Computed values

Crystal  Space group  Case  Method  E_surf [J/m²]
trigonal PdRh2Mg6 (10-10)  P-3m1  7.8-Å-thick slab  r²SCAN  1.40